Computed values

With r2SCAN+rVV10, we obtain for NaOH·2H2O (space group P4mm, #99) a density of 1.71 g/cc, a signed distance to the hull of all other phases (positive above) of 28 meV per atom and a cohesive energy of 3.57 eV per atom.
With r2SCAN, we obtain for BeZr2O2N2 (space group P2_12_12, #18) a density of 5.02 g/cc, a signed distance to the hull of all other phases (positive above) of 159 meV per atom and a cohesive energy of 6.76 eV per atom.